Computed values

When Bi_Sn in romarchite (SnO) is calculated with DD-RSH-CAM + a hydrogenic model with r2SCAN's band mass (remark: an unsure finite-size correction; spin-orbit coupling matters here, and is left out; the host's gap may be too wide; this method missed its lab check), the transition level above valence band (+1/0) is 0.55 eV. We ran G₀W₀@r2SCAN + r2SCAN+rVV10 relaxation energies on H_Sb in Al4Sb3As in P-43m (alloy with ordered site occupancies) (remark: spin-orbit coupling matters here, and is left out; a charge may not be stable; not converged with the cell's size; not checked against measurements) and found that its transition level above valence band (0/-1) is 1.45 eV and its transition level above valence band (-1/-2) is 1.30 eV.